Task: estimate the r2SCAN+D3(BJ)-ATM result for a (110)-oriented AlNbTiW surface (P4mm) (d_slab = 11.5 Å).
Answer: work function φ 4.68 eV

Task: estimate the r2SCAN+D3(BJ)-ATM result for a (100)-oriented AsPdRh surface (P4/nmm) (d_slab = 3.9 Å).
Answer: work function φ 4.72 eV

Q: What does LDA give for the (110) surface of RuPtNi2Al2 (P4mm) (7.9 Å film)?
A: The work function φ is 4.92 eV.

Task: estimate the GAM result for a (101)-oriented ordered Mg0.2Zn0.8Zr surface (P4/mmm) (d_slab = 13.0 Å).
Answer: work function φ 3.74 eV

Q: What does PBEsol give for the (10-10) surface of MgPdF6 (R-3) (5.8 Å film)?
A: The work function φ is 9.28 eV.

Task: estimate the rev-vdW-DF2 result for a sheet of TiMoSe4 (C2/m) (1 layer).
Answer: work function φ 5.80 eV

Q: What does HSE06 give for the (11-20) surface of YScPd4Sn2 (R-3m) (4.6 Å film)?
A: The work function φ is 3.42 eV.

Q: What does r2SCAN+D3(BJ) give for a (11-20)-oriented Al2C2NbZr3 surface (P3m1) (d_slab = 8.1 Å)?
A: The work function φ is 2.96 eV.

Q: What does PBEsol give for a (10-10) film of GaSc3 (approximately 11 Å thick, with Mg on the outermost Sc sites)?
A: The work function φ is 3.52 eV.

Task: estimate the HSE06 result for a (010)-oriented Co3CuNb2 surface (Ama2) (d_slab = 12.3 Å).
Answer: work function φ 4.21 eV

Task: estimate the r2SCAN result for a (0001)-oriented Al3Ir surface (P6_3/mmc) (d_slab = 11.6 Å).
Answer: work function φ 3.68 eV

Task: estimate the HISS result for a (110)-oriented TeZr3 surface (P4/mmm) (d_slab = 5.2 Å).
Answer: work function φ 3.80 eV

Q: What does r2SCAN+SOC give for a (110)-oriented CuRh5 surface (P4/mmm) (d_slab = 7.6 Å)?
A: The work function φ is 5.04 eV.

Q: What does MVS give for a (0001)-oriented In4Rh3 surface (R-3m) (d_slab = 21.7 Å)?
A: The work function φ is 4.29 eV.

Q: What does PBEsol give for a (10-10)-oriented Ga5IrZr3 surface (P-62m) (d_slab = 5.7 Å)?
A: The work function φ is 3.73 eV.

Q: What does r2SCAN give for a (100)-oriented C2CaRu2 surface (I4/mmm) (d_slab = 3.8 Å)?
A: The work function φ is 4.24 eV.

Q: What does rVV10 give for a sheet of Se4SnZr (Pmn2_1) (2-layer)?
A: The work function φ is 6.04 eV.

Task: estimate the r2SCAN result for a (001)-oriented Au2GeSb surface (Pmmn) (d_slab = 14.8 Å).
Answer: work function φ 4.67 eV

Task: estimate the r2SCAN+rVV10 result for a (10-10)-oriented Al2MoTi3 surface (P-3m1) (d_slab = 11.6 Å).
Answer: work function φ 4.05 eV

Task: estimate the WC result for a (110) film of SrTl (about 8 Å thick, with Ba for the outermost Sr).
Answer: work function φ 2.89 eV

Q: What does PBEsol give for a (101)-oriented Cu4Ni surface (I4/mmm) (d_slab = 5.0 Å)?
A: The work function φ is 4.76 eV.

Task: estimate the r2SCAN result for a (11-20)-oriented B2InNb4P surface (P-6m2) (d_slab = 4.9 Å).
Answer: work function φ 4.06 eV

Task: estimate the HSE06 result for a (001)-oriented BiO4Ru surface (P2_1/c) (d_slab = 3.7 Å).
Answer: work function φ 5.34 eV

Task: estimate the PBEsol result for a (10-11)-oriented Ir2Ni3 surface (R-3m) (d_slab = 6.8 Å).
Answer: work function φ 5.08 eV

Q: What does PBEsol+D3 give for the (110) surface of Ga-III (I4/mmm) (18.0 Å film)?
A: The work function φ is 4.30 eV.
In the lab, Ga (α-Ga, Cmce) shows a work function of 4.35 eV.

Task: estimate the optB88-vdW result for a (11-20)-oriented CY3 surface (R-3m) (d_slab = 3.5 Å).
Answer: work function φ 2.66 eV

Q: What does HISS give for a (100)-oriented GeTe2Y3 surface (Immm) (d_slab = 4.2 Å)?
A: The work function φ is 3.12 eV.

Task: estimate the PBEsol result for a (10-10)-oriented Co3FeNi8 surface (P-31m) (d_slab = 7.4 Å).
Answer: work function φ 4.56 eV

Task: estimate the r2SCAN result for the (001) surface of CaMgAuAl (C2/m) (22.7 Å film).
Answer: work function φ 3.32 eV

Q: What does LDA give for a (11-20)-oriented Al4CuNi2 surface (R-3m) (d_slab = 10.1 Å)?
A: The work function φ is 4.73 eV.

Task: estimate the PBEsol result for a P atom occupying a S lattice site (P_S) in a sheet of S2Zr (on 1 of 24 sublattice sites) (remark: doubtful).
Answer: work function φ 6.39 eV

Q: What does r2SCAN+rVV10 give for the (100) surface of Nb8Mn (I4/mmm) (9.7 Å film)?
A: The work function φ is 3.82 eV.